DFT results

| Compound | Space group | Case | Functional | Remark | net spin moment [μB/atom] |
|---|---|---|---|---|---|
| CaCoSb2 | P4/nmm | at 6 GPa | DFT-PBEsol | - | 0.1 |
| Fe2P2N3Br3 | P1 | - | DFT-PBEsol | - | 0.0 |
| ZrNbMn2 | P4/mmm | - | DFT (LDA) | - | 0.0 |
| Mn2FeAs | F-43m | +1% uniaxial strain along [111] | OFR2 | doubtful | 0.8 |